DD-RSH-CAM run on GeSi3 (P-4m2), Rh on Ge's site, an ordered alloy (remark: this method missed its lab check on levels) finished: classical NMP barrier (e⁻ capture, initial charge state +1) = 0.18 eV
PBEsol on rescaled r2SCAN geometries run on RuAl (Pm-3m), N-O pair (interstitial N and interstitial O), CsCl type structure, 108-site supercell, 4.22 Å apart, sharing 1 host neighbour, N beside 2 Al and 4 Ru, O beside 2 Al and 3 Ru (remark: not checked against measurements; the interaction reaches far, so further shells and periodic images may matter) finished: binding energy (positive for attraction) = -0.094 eV